* V2RhC (11-20) (P63/mmc), 5.7 Å thick film: DFT (PBEsol) N(E) within ~0.2 eV of EF 1.038 states/eV per atom